Simulation summary

dissociation step *CCHCH(O)CCC → *CCCCHO + *CHC on the (110) facet of Mo by RPBE//rev-vdW-DF2 -> E_a from the adsorbed reactant 0.40 eV
CH₃CH₂CH₂CH₂(ads) → CH₃CH₂CH₂CH(ads) + H(ads) on the Ru(0001) surface by optB88-vdW//rev-vdW-DF2 (remark: the same calculation in rev-vdW-DF2 missed its lab check) -> E_a from the adsorbed reactant 0.39 eV